* Ca2Pd4InSn3 (space group P-4m2, tetragonal): r2SCAN reflectance at 450 nm 48 %, reflectance at 550 nm 71 %, reflectance at 633 nm 71 %, reflectance at 650 nm 70 %